Simulation summary

orthorhombic intermetallic TaW$_2$ (001) in Fmmm, no. 69 (d$_{slab}$ = 6.8 Å) was studied in DFT (PBEsol), where its average DOS within approximately ±0.2 eV of the Fermi level equals 0.891 states/eV per atom.

The (001) surface of rock-salt TaC in Fm-3m (8.9 Å film) was studied in DFT (PBEsol), where its average DOS within approximately ±0.2 eV of the Fermi level equals 0.301 states/eV per atom.

orthorhombic intermetallic NbW$_2$Mo (010) in Cmm2, no. 35 (d$_{slab}$ = 9.0 Å) was studied in r2SCAN meta-GGA, where its average DOS within approximately ±0.2 eV of the Fermi level equals 0.690 states/eV per atom.

Within DFT (PBE), monoclinic Ni$_3$Te$_2$ (nickel telluride) in P2$_1$/m, no. 11 is found to have an average DOS within approximately ±0.2 eV of the Fermi level of 0.850 states/eV per atom.

Within DFT (PBE), the (001) surface of ZrSi2 in Cmcm (3.7 Å film) is found to have an average DOS within approximately ±0.2 eV of the Fermi level of 0.556 states/eV per atom.

Within DFT-LDA, hexagonal HfMoN$_2$ (hafnium molybdenum nitride) in P$\bar{6}$m2, no. 187 is found to have an average DOS within approximately ±0.2 eV of the Fermi level of 0.433 states/eV per atom and an avg. Fermi velocity v$_F$ of 4.725 10⁵ m/s.

The (100) surface plane of tetragonal TiNbO$_4$ (titanium niobium oxide) in I$\bar{4}$m2, no. 119 (d$_{slab}$ = 7.8 Å) was studied in DFT (PBEsol), where its average DOS within approximately ±0.2 eV of the Fermi level equals 0.179 states/eV per atom.

monoclinic Ni$_3$P$_2$Cl$_2$ (010) in C2/m, no. 12 (d$_{slab}$ = 4.7 Å) was studied in optB88-vdW, where its average DOS within approximately ±0.2 eV of the Fermi level equals 0.811 states/eV per atom.

The (110) surface of HfZrC2 in P4/mmm (7.0 Å film) was studied in DFT (PBEsol), where its average DOS within approximately ±0.2 eV of the Fermi level equals 0.203 states/eV per atom.

D022 VAl$_3$ in I4/mmm, no. 139 was studied in DFT-LDA, where its average DOS within approximately ±0.2 eV of the Fermi level equals 0.257 states/eV per atom and its avg. Fermi velocity v$_F$ equals 1.979 10⁵ m/s.

The (001) surface of rock-salt YBi in Fm-3m (15.8 Å film) was studied in r2SCAN+rVV10, where its average DOS within approximately ±0.2 eV of the Fermi level equals 0.088 states/eV per atom.

Within DFT (PBEsol), rhombohedral GeBi$_2$Se$_2$Te$_2$ in R$\bar{3}$m, no. 166 (remark: doubtful) is found to have an average DOS within approximately ±0.2 eV of the Fermi level of 0.146 states/eV per atom.

Within DFT (PBEsol), orthorhombic intermetallic HfZr$_2$Ni$_3$Al$_3$ (010) in Amm2, no. 38 (d$_{slab}$ = 17.7 Å) is found to have an average DOS within approximately ±0.2 eV of the Fermi level of 0.582 states/eV per atom.

TiCu in P-6m2 was studied in DFT (PBE), where its average DOS within approximately ±0.2 eV of the Fermi level equals 1.194 states/eV per atom and its avg. Fermi velocity v$_F$ equals 2.741 10⁵ m/s.

The (0001) surface of Mg3Au in P63/mmc (8.6 Å film) was studied in LDA+SOC, where its average DOS within approximately ±0.2 eV of the Fermi level equals 0.401 states/eV per atom.

Within DFT-LDA, hexagonal intermetallic CaGa$_2$ (10$\bar{1}$0) in P6$_3$/mmc, no. 194 (d$_{slab}$ = 3.8 Å) is found to have an average DOS within approximately ±0.2 eV of the Fermi level of 0.618 states/eV per atom.

A (100) film of SnBi (about 9 Å thick) was studied in DFT (PBE) (remark: doubtful), where its average DOS within approximately ±0.2 eV of the Fermi level equals 0.509 states/eV per atom.

A (110)-oriented film of Ni (thickness: approx. 9 Å) was studied in DFT (PBEsol), where its average DOS within approximately ±0.2 eV of the Fermi level equals 1.922 states/eV per atom, its electron spin polarization in an energy window around E$_F$ equals -80.76 % and its max. atomic spin moment m$_s$ equals 0.785 μB.

Within DFT (PBE), a (001)-oriented film of Ta$_2$NbGe$_6$ (tantalum niobium germanide) (~14 Å thick ({0001} of the parent hexagonal lattice), outermost Ta replaced by Ti) is found to have an average DOS within approximately ±0.2 eV of the Fermi level of 0.679 states/eV per atom.

Within DFT-LDA, the (001) surface plane of cubic ZrGe (zirconium germanide) in Fm$\bar{3}$m, no. 225 (d$_{slab}$ = 21.6 Å) is found to have an average DOS within approximately ±0.2 eV of the Fermi level of 0.208 states/eV per atom.

rhombohedral ordered InP$_{0.5}$Sb$_{0.5}$ (11$\bar{2}$0) in R$\bar{3}$m, no. 166 (d$_{slab}$ = 6.0 Å) was studied in DFT (PBE), where its average DOS within approximately ±0.2 eV of the Fermi level equals 0.681 states/eV per atom.

orthorhombic intermetallic BeNi$_3$Al$_2$ (010) in Cmmm, no. 65 (d$_{slab}$ = 6.0 Å) was studied in DFT (PBE), where its average DOS within approximately ±0.2 eV of the Fermi level equals 0.480 states/eV per atom.

A (110)-oriented film of Ba$_2$YNbO$_6$ (barium yttrium niobium oxide) (about 9 Å thick, with selenium in place of the outermost oxygen) was studied in r2SCAN meta-GGA (remark: doubtful), where its average DOS within approximately ±0.2 eV of the Fermi level equals 0.378 states/eV per atom.

Within DFT (PBEsol), the (001) surface of TaB in Cmcm (4.7 Å film) is found to have an average DOS within approximately ±0.2 eV of the Fermi level of 0.385 states/eV per atom.